Simulation summary

crystal & system & method & remark & E_rel of the parent crystal (reference: bulk monoclinic P21/c) [meV per cation] \\
\hline
slab model of the orthorhombic Pca21 Hf0.5Zr0.5O2 (001) surface (free-standing, 6 cation layers) & 1 OH⁻ attached to the positive polar surface and 1 H⁺ to the negative one per 53 Å², 1×2 in-plane supercell, polar c axis, Hf planes alternating with Zr planes & LDA on r²SCAN+rVV10 geometries & not checked against measurements & 43.9 \\